Calculated properties

Crystal & Case & Method & Remark & Result \\
\hline
reaction Si2Cl6* → 2 SiCl3* on Si-terminated tetragonal MoSi2(112) precovered with 3.2 PF3 per nm² & surface cell area 1.24 nm² & harmonic transition-state theory on r2SCAN+rVV10//rev-vdW-DF2 & the same calculation in rev-vdW-DF2 missed its lab check on clean surfaces' barriers; an adsorbed state may be short-lived; a lower path may have been missed; only an estimate, as no saddle converged; may be too fast, as any rise to the separated fragments isn't counted & log10 of the forward rate constant in s⁻¹ (200 °C) 6.0; log10 of the forward rate constant in s⁻¹ (300 °C) 7.0; log10 of the forward rate constant in s⁻¹ (400 °C) 7.7 \\
reaction Ru(CH3)Cp(CO)2* → Ru(cyclo[CCHCHCHCH])(CH3)(CO)2* + H* on Ru(0001) precovered with 7.5 NH per nm² & surface cell area 1.59 nm² & harmonic transition-state theory on optB88-vdW//rev-vdW-DF2 & the same calculation in rev-vdW-DF2 missed its lab check on clean surfaces' barriers; the layer has a lower arrangement that the search missed; may be too fast, as any rise to the separated fragments isn't counted & log10 of the forward rate constant in s⁻¹ (200 °C) 8.3; log10 of the forward rate constant in s⁻¹ (300 °C) 9.0; log10 of the forward rate constant in s⁻¹ (400 °C) 9.5; log10 of the reaction probability per collision from the gas (300 °C, if the layer doesn't block it) 0.0 \\
the reaction SiCl4* → SiCl3* + Cl* on Ni-terminated δ-Ni2Si(100) (axes b < a < c) precovered with 22.9 Ni per nm² & 1.05 nm² cell & harmonic transition-state theory on RPBE//rev-vdW-DF2 & the saddle is mainly another motion than the bond's breaking; may be too fast, as any rise to the separated fragments isn't counted; further bonds break past the saddle; the reactant is unbound in this method, so this means little & log10 of the forward rate constant in s⁻¹ (200 °C) 9.6; log10 of the forward rate constant in s⁻¹ (300 °C) 10.1; log10 of the forward rate constant in s⁻¹ (400 °C) 10.5 \\
reaction Ir(cod)(Cp)* + O* → Ir(cod)* + cyclo[CH(O)CHCHCHCH]* on Ir(211) & cod: 1,5-cyclooctadiene & harmonic transition-state theory on RPBE//rev-vdW-DF2 & an adsorbate's ring lies on the surface, and has nearly left its metal; the saddle is only one stage's, and another may be higher; the barrier may be far too high, as the path may not begin at the reactant's lowest pose; DFT didn't follow the whole path & log10 of the forward rate constant in s⁻¹ (200 °C, per site at unit coverages) -17.5; log10 of the forward rate constant in s⁻¹ (300 °C, per site at unit coverages) -12.4; log10 of the forward rate constant in s⁻¹ (400 °C, per site at unit coverages) -8.8 \\
CH3CH2I* dissociation to C2H5* + I* on PF3/Rh(111) with 3.0 PF3 species/nm² & surface cell area 1.01 nm² & harmonic transition-state theory on r2SCAN+rVV10//rev-vdW-DF2 & the same calculation in rev-vdW-DF2 missed its lab check on clean surfaces' barriers; the slab's lower magnetic state isn't used & log10 of the forward rate constant in s⁻¹ (200 °C) 7.3; log10 of the forward rate constant in s⁻¹ (300 °C) 8.2; log10 of the forward rate constant in s⁻¹ (400 °C) 8.8; log10 of the backward rate constant in s⁻¹ (300 °C, per site at unit coverages) -4.2 \\
CH3CH(CH3)NC(CH2)NC(CH2)CH3* → CH3C(CH2)NC(CH2)NC(CH3)CH3* + H* step on the (001) face of Al/Cu-terminated η2-CuAl, indexed with b < c < a & - & harmonic transition-state theory on r2SCAN+rVV10//rev-vdW-DF2 & the same calculation in rev-vdW-DF2 missed its lab check on barriers & log10 of the forward rate constant in s⁻¹ (200 °C) 0.2; log10 of the forward rate constant in s⁻¹ (300 °C) 2.5; log10 of the forward rate constant in s⁻¹ (400 °C) 4.1; log10 of the backward rate constant in s⁻¹ (300 °C, per site at unit coverages) 7.9 \\
the reaction Ni(iPr-dad)2* → Ni(iPr-dad)* + iPr-dad* on Ni(111) & iPr-dad: 1,4-diisopropyl-1,4-diazabutadiene & harmonic transition-state theory on r2SCAN+rVV10//rev-vdW-DF2 & the same calculation in rev-vdW-DF2 missed its lab check on barriers; the barrier may be far too high, as the path may not begin at the reactant's lowest pose; DFT didn't follow the whole path & log10 of the forward rate constant in s⁻¹ (200 °C) -3.4; log10 of the forward rate constant in s⁻¹ (300 °C) -0.2; log10 of the forward rate constant in s⁻¹ (400 °C) 2.0; log10 of the backward rate constant in s⁻¹ (300 °C, per site at unit coverages) -9.3; log10 of the reaction probability per collision from the gas (300 °C) 0.0 \\
reaction SiH3CH3* → SiH2CH3* + H* on Si-terminated MnP-type RhSi(011) (axes b < a < c) precovered with 4.4 PF3 per nm² & surface cell area 1.58 nm² & harmonic transition-state theory on RPBE//rev-vdW-DF2 & the reactant is unbound in this method, so this means little & log10 of the forward rate constant in s⁻¹ (200 °C) 3.0; log10 of the forward rate constant in s⁻¹ (300 °C) 4.3; log10 of the forward rate constant in s⁻¹ (400 °C) 5.3 \\
the reaction Pt(CH3)2(CO)2* → Pt(CH3)(CO)2* + CH3* on Si-terminated PtSi(011) (axes b < a < c) precovered with 3.8 N(CH3)2 per nm² & 1.58 nm² cell & harmonic transition-state theory on optB88-vdW//rev-vdW-DF2 & the same calculation in rev-vdW-DF2 missed its lab check on clean surfaces' barriers; may be too fast, as any rise to the separated fragments isn't counted & log10 of the forward rate constant in s⁻¹ (200 °C) 8.0; log10 of the forward rate constant in s⁻¹ (300 °C) 8.9; log10 of the forward rate constant in s⁻¹ (400 °C) 9.5; log10 of the reaction probability per collision from the gas (300 °C, if the layer doesn't block it) -3.4 \\
decomposition Si(CH3)3(N(C(CH3)(NCH3))(CH3))(a) → Me-amd(a) + Si(CH3)3(a) on Co (0001) & Me-amd: N,N'-dimethylacetamidinate & harmonic transition-state theory on rev-vdW-DF2 & this method missed its lab check on barriers & log10 of the forward rate constant in s⁻¹ (200 °C) 3.1; log10 of the forward rate constant in s⁻¹ (300 °C) 4.7; log10 of the forward rate constant in s⁻¹ (400 °C) 5.9; log10 of the backward rate constant in s⁻¹ (300 °C, per site at unit coverages) -2.8; log10 of the reaction probability per collision from the gas (300 °C) -4.5 \\
reaction Mo((CH3)3CN)2(N(CH3)2)* → Mo((CH3)3CN)2* + N(CH3)2* on Si-terminated Mo5Si3(110) & - & harmonic transition-state theory on rev-vdW-DF2 & this method missed its lab check on barriers & log10 of the forward rate constant in s⁻¹ (200 °C) 11.8; log10 of the forward rate constant in s⁻¹ (300 °C) 12.1; log10 of the forward rate constant in s⁻¹ (400 °C) 12.3; log10 of the backward rate constant in s⁻¹ (300 °C, per site at unit coverages) -1.0 \\
reaction chd* → cyclo[CH2CHCHCHCHCH]* + H* on Mo(110) precovered with 1.1 PhMe per nm² & 1.75 nm² cell, chd: 1,3-cyclohexadiene & harmonic transition-state theory on optB88-vdW//rev-vdW-DF2 & the same calculation in rev-vdW-DF2 missed its lab check on clean surfaces' barriers; may be too fast, as any rise to the separated fragments isn't counted & log10 of the forward rate constant in s⁻¹ (200 °C) 11.5; log10 of the forward rate constant in s⁻¹ (300 °C) 11.8; log10 of the forward rate constant in s⁻¹ (400 °C) 12.1 \\
decomposition of chemisorbed or physisorbed CH3CH(CH3)NC(CH2)NCH(CH3)CH3 to surface-bound CH3CH(CH3)NC(CH)NCH(CH3)CH3 and H on Co/Si-terminated CoSi2(110) & - & harmonic transition-state theory on r2SCAN+rVV10//rev-vdW-DF2 & the same calculation in rev-vdW-DF2 missed its lab check on barriers & log10 of the forward rate constant in s⁻¹ (200 °C) 7.3; log10 of the forward rate constant in s⁻¹ (300 °C) 8.4; log10 of the forward rate constant in s⁻¹ (400 °C) 9.1; log10 of the backward rate constant in s⁻¹ (300 °C, per site at unit coverages) 5.1 \\
formation of SiCH3* and an adsorbed fluorine atom from SiFCH3* on silicon-terminated C49-type TiSi2(021) (Miller indices for a < c < b) & - & harmonic transition-state theory on RPBE//rev-vdW-DF2 & - & log10 of the forward rate constant in s⁻¹ (200 °C) 5.9; log10 of the forward rate constant in s⁻¹ (300 °C) 7.1; log10 of the forward rate constant in s⁻¹ (400 °C) 7.9; log10 of the backward rate constant in s⁻¹ (300 °C, per site at unit coverages) 6.1 \\
reaction AlCl3* → AlCl2* + Cl* on Al-terminated γ-TiAl(110) precovered with 8.8 CH3 per nm² & surface cell area 1.37 nm² & harmonic transition-state theory on r2SCAN+rVV10//rev-vdW-DF2 & the same calculation in rev-vdW-DF2 missed its lab check on clean surfaces' barriers; the surface itself rearranges; the layer rearranges into a lower form than its reference; the layer has a lower arrangement that the search missed; counts from the reactant's rearranged layer; the search may have missed a lower arrangement of the layer; may include a further rebuilding of the surface; the layer is metastable; no saddle, and the path may rise further; the slab's lower magnetic state isn't used; may be too fast, as any rise to the separated fragments isn't counted & log10 of the forward rate constant in s⁻¹ (200 °C) 11.1; log10 of the forward rate constant in s⁻¹ (300 °C) 11.3; log10 of the forward rate constant in s⁻¹ (400 °C) 11.5 \\
Al(CH3CH(CH2)CH3)2(EtCp)* → Al(CH3CH(CH2)CH3)2* + EtCp* on the Al-terminated (100) surface of RuAl & - & harmonic transition-state theory on r2SCAN+rVV10//rev-vdW-DF2 & the same calculation in rev-vdW-DF2 missed its lab check on barriers; an adsorbate's ring lies on the surface, and has nearly left its metal; no saddle, and the path may rise further & log10 of the forward rate constant in s⁻¹ (200 °C) 11.1; log10 of the forward rate constant in s⁻¹ (300 °C) 11.3; log10 of the forward rate constant in s⁻¹ (400 °C) 11.4 \\
dissociation of adsorbed Al(N(CH3)2)(Cp) into adsorbed Al(Cp) and N(CH3)2 fragments on the Al/Ir-terminated IrAl(110) surface & - & harmonic transition-state theory on RPBE//rev-vdW-DF2 & an adsorbate's ring lies on the surface, and has nearly left its metal; the barrier may be far too high, as the path may not begin at the reactant's lowest pose & log10 of the forward rate constant in s⁻¹ (200 °C) 3.0; log10 of the forward rate constant in s⁻¹ (300 °C) 4.9; log10 of the forward rate constant in s⁻¹ (400 °C) 6.2 \\
dissociation of adsorbed Al(N(CH3)2)3Cl into adsorbed Al(N(CH3)2)3 and Cl on Al-terminated Ni2Al3(10-11) & - & harmonic transition-state theory on optB88-vdW//rev-vdW-DF2 & the same calculation in rev-vdW-DF2 missed its lab check on barriers & log10 of the forward rate constant in s⁻¹ (200 °C) 5.2; log10 of the forward rate constant in s⁻¹ (300 °C) 6.8; log10 of the forward rate constant in s⁻¹ (400 °C) 7.9; log10 of the backward rate constant in s⁻¹ (300 °C, per site at unit coverages) 0.7 \\
Al(CH2CHCH2)(C2H5)2* dissociation to Al(CH2CHCH2)(C2H5)* + C2H5* on NiAl(100)-Al & - & harmonic transition-state theory on r2SCAN+rVV10//rev-vdW-DF2 & the same calculation in rev-vdW-DF2 missed its lab check on barriers & log10 of the forward rate constant in s⁻¹ (200 °C) 7.6; log10 of the forward rate constant in s⁻¹ (300 °C) 8.6; log10 of the forward rate constant in s⁻¹ (400 °C) 9.3; log10 of the backward rate constant in s⁻¹ (300 °C, per site at unit coverages) 0.9; log10 of the reaction probability per collision from the gas (300 °C) 0.0 \\
reaction of adsorbed Hf(NH)F2 to give adsorbed Hf(HF)NF on a slab of HfN(100) terminated by Hf/N & - & harmonic transition-state theory on r2SCAN+rVV10//rev-vdW-DF2 & the same calculation in rev-vdW-DF2 missed its lab check on barriers; probably too high; no saddle, and the path may rise further & log10 of the forward rate constant in s⁻¹ (200 °C) -15.4; log10 of the forward rate constant in s⁻¹ (300 °C) -10.3; log10 of the forward rate constant in s⁻¹ (400 °C) -6.8 \\
reaction Ta((CH3)3CN)(N(CH3)2)* → Ta(N(CH3)2)* + (CH3)3CN* on Al-terminated Al3Ta(110) precovered with 17.2 Al per nm² & surface cell area 1.4 nm² & harmonic transition-state theory on RPBE//rev-vdW-DF2 & the surface itself rearranges; the barrier may be too high, as the path starts above the reactants' lowest state; the saddle has no imaginary mode on a rigid slab; a lower path, on which other bonds change too, may exist & log10 of the forward rate constant in s⁻¹ (200 °C) 4.6; log10 of the forward rate constant in s⁻¹ (300 °C) 6.0; log10 of the forward rate constant in s⁻¹ (400 °C) 6.9 \\
surface reaction CH3Br(a) → CH3(a) + Br(a) on the Si termination of HfSi(210) (unit cell axes b < c < a) & - & harmonic transition-state theory on optB88-vdW//rev-vdW-DF2 & the same calculation in rev-vdW-DF2 missed its lab check on barriers & log10 of the forward rate constant in s⁻¹ (200 °C) 7.0; log10 of the forward rate constant in s⁻¹ (300 °C) 7.9; log10 of the forward rate constant in s⁻¹ (400 °C) 8.6; log10 of the backward rate constant in s⁻¹ (300 °C, per site at unit coverages) -2.3; log10 of the reaction probability per collision from the gas (300 °C) -0.2 \\
Br-loss step SiBrI2* → SiI2* + Br* on the ScSi(010) slab (Sc/Si-terminated, bulk cell edges c < a < b) & - & harmonic transition-state theory on optB88-vdW//rev-vdW-DF2 & the same calculation in rev-vdW-DF2 missed its lab check on barriers; the saddle is mainly another motion than the bond's breaking; a reactant or product has no intact minimum; further bonds break past the saddle & log10 of the forward rate constant in s⁻¹ (200 °C) 12.2; log10 of the forward rate constant in s⁻¹ (300 °C) 12.2; log10 of the forward rate constant in s⁻¹ (400 °C) 12.2 \\
CuCl* dissociation step to Cu* + Cl* on θ-phase CuAl2(001), Al termination, 6.2 C2H5 per nm² precoverage & surface cell area 1.46 nm² & harmonic transition-state theory on RPBE//rev-vdW-DF2 & the surface itself rearranges; the layer has a lower arrangement that the search missed & log10 of the forward rate constant in s⁻¹ (200 °C) 5.1; log10 of the forward rate constant in s⁻¹ (300 °C) 6.4; log10 of the forward rate constant in s⁻¹ (400 °C) 7.4 \\